DFT results

Task: estimate the DFT-LDA result for the (010) surface of Ga3AlP3As [Cm] (9.8 Å film).
Answer: ionization potential 5.5 eV

Task: estimate the r²SCAN result for a neutral Al vacancy (V(Al)) (site 1 of 3) in ordered Ga₀.₅Al₁.₅O₃ [R3] (cell size N_atoms = 40).
Answer: net spin moment of the cell 3 μB and largest spin moment on one atom 0.508 μB

Task: estimate the rev-vdW-DF2 result for Ti4HfCN4 [R3m].
Answer: density of states within about 0.4 eV of the Fermi level 0.372 states/eV per atom

Q: What does revPBE+D3 give for the (11-20) surface of Zn2PI [P3m1] (8.1 Å film)?
A: The ionization potential is 5.2 eV.

Task: estimate the MS2 result for AgAl [P6̄m2] (remark: doubtful: it includes the strain energy of another functional's geometry).
Answer: formation energy -0.1 eV per atom

Q: What does GGA-PBEsol give for a neutral Al vacancy in GaAlBi2 [P3m1] (36-atom cell, from the pure elements)?
A: The formation energy is 0.9 eV.

Task: estimate the PBE+D3(BJ) result for a neutral O vacancy (V(O)) in Ge₂CO₂ [I4̄m2] (25-atom host supercell, chemical potentials taken from the elemental phases).
Answer: formation energy 3.5 eV

Task: estimate the EAM (force field) result for the (010) surface plane of TaW₃Mo [Fmm2] (9.0 Å slab).
Answer: surface energy 2.4 J/m²

Q: What does SevenNet-l3i5 (machine-learned potential) give for Fe₂Pd₃Pt₃ [Fmm2]?
A: The formation energy is -0.1 eV per atom.

Q: What does PBE+D3(BJ) give for a neutral C vacancy (V(C)) (3-fold site) in GeSi₃C₃Sn [Pmm2] (cell size N_atoms = 32)?
A: The density of states within about 0.4 eV of the Fermi level is 0.170 states/eV per atom.

Q: What does r²SCAN+D3(BJ)-ATM give for LuNbSe4 [P-6m2] (under -1% of biaxial strain in the (0001) plane) (remark: doubtful)?
A: The density of states within about 0.4 eV of the Fermi level is 0.741 states/eV per atom.

Q: What does GGA-PBEsol give for a (110) film of W (about 11 Å thick, with Ti for the outermost W)?
A: The theoretical band gap is 0.0 eV.

Task: estimate the DFT-LDA result for the (110) surface of chalcopyrite CuGaSe2 [I-42d] (5.9 Å film).
Answer: ionization potential 5.6 eV

Task: estimate the vdW-DF-C09 result for a neutral Si vacancy (V(Si)) (site 1 of 2) in WSiC₂ [P3m1] (32-atom host supercell, chemical potentials taken from the elemental phases) (remark: doubtful: it includes the strain energy of another functional's geometry).
Answer: formation energy 6.1 eV

Q: What does GGA-PBEsol give for ordered GeS₀.₅Se₀.₅ [Pmc2₁]?
A: The hole mass (harmonic mean over directions) is 0.433 m_e.

Q: What does GGA-PBE give for NaSbSSe [R3m]?
A: The formation energy is -0.6 eV per atom.

Q: What does GGA-PBE give for the (100) surface plane of NbCrN [P4/nmm] (4.5 Å slab) (remark: doubtful)?
A: The density of states within about 0.2 eV of the Fermi level is 0.853 states/eV per atom.

Task: estimate the GGA-PBEsol result for a neutral Te vacancy (V(Te)) (next to 2 Bi and 1 Sb) in a sheet of BiSbTe₃ (cell size N_atoms = 20).
Answer: height between the outermost atoms 7.389 Å, mean outward shift of the defect site's first shell of neighbours -0.086 Å and largest shift of a host atom 0.250 Å

Q: What does GGA-PBEsol give for the (112̄0) surface plane of TaSiC₂ [P6₃mc] (6.4 Å slab)?
A: The density of states within about 0.2 eV of the Fermi level is 0.262 states/eV per atom.

Task: estimate the GGA-PBE result for substitutional C on the As site (C(As)) (site 3 of 5) in ordered AlP₀.₃₇₅As₀.₆₂₅ [Cm] (substitution level 1/10).
Answer: lattice constant a 25.91 Å, lattice constant b 3.922 Å, lattice constant c 6.835 Å, mean distance from the doped site to its 4 nearest neighbours 2.027 Å and change in volume per atom -4.114 %

Task: estimate the GFN1-xTB (tight binding) result for AlGa₂As₃ [Cm].
Answer: volume 23 Å³ per atom

Task: estimate the optB86b-vdW result for InP.
Answer: theoretical band gap 0.6 eV
As measured, it has a band gap of 1.34 eV (zinc blende, 300 K).

Task: estimate the r²SCAN result for YAlO3 [R-3c].
Answer: theoretical band gap 5.7 eV

Q: What does GGA-PBEsol give for the (010) surface plane of CoFe [Cmmm] (4.0 Å slab)?
A: The mean distance to the nearest neighbour is 2.355 Å, the distance between the film's outermost nuclei is 2.034 Å and the shortest distance between two atoms is 2.296 Å.

Task: estimate the HSE06@PBE result for a 2D sheet of Janus SnSSe (4-layer) (remark: doubtful).
Answer: ionization potential 5.9 eV

Task: estimate the GGA-PBE result for a neutral native Si interstitial (Siᵢ) in ordered Si₀.₅Ge₀.₅ [P3m1] (cell size N_atoms = 36).
Answer: largest shift of a host atom 2.490 Å

Q: What does GGA-PBE give for In₂GaAs₃ [P3m1]?
A: The lattice constant a is 4.276 Å, the lattice constant c is 10.50 Å, the density is 5.236 g/cm³, the mean distance to the nearest neighbour is 2.584 Å and the shortest distance between two atoms is 2.490 Å.

Q: What does vdW-DF2 give for a 2D sheet of Cu₂SO₄ [Fddd] (3-layer)?
A: The mean electron effective mass is 0.64 electron masses.

Task: estimate the GGA-PBEsol result for substitutional Zr on the Lu site (Zr(Lu)) (site 1 of 3) in YLuO₃ [P3m1] (16.7% Zr-doped) (remark: doubtful).
Answer: net spin moment of the cell 0.245 μB and largest spin moment on one atom 0.117 μB

Task: estimate the GGA-PBEsol result for the (110) surface plane of anatase (TiO₂) (5.3 Å slab).
Answer: electron affinity 4.4 eV
Measurements on TiO2 (anatase, I41/amd) find an electron affinity of 4.1 eV (conduction band minimum relative to vacuum).

Task: estimate the PBE+D3(BJ) result for a 2D sheet of V₂CO₂ [I4̄m2] (3-layer).
Answer: work function 5.3 eV

Q: What does GGA-PBEsol give for the (010) surface plane of Al₅PAs₃Sb [Cm] (6.1 Å slab)?
A: The electron affinity is 5.2 eV.